formula, system, functional, minimum bond distance r_min(Rh–Rh) [angstrom], longest Rh-Rh bond distance [angstrom], r(Rh_surf–O_ads) [angstrom]
uncovered (111) face of rhodium, "surface Rh atom (bonded to 9 Rh, and to O of the adsorbate; 0.1 Å above the adsorbate-free surface's top heavy atom) beside intact adsorbed tBuOH, surface coverage 1.01 nm⁻²", r2SCAN+rVV10, 2.69, 2.71, 2.21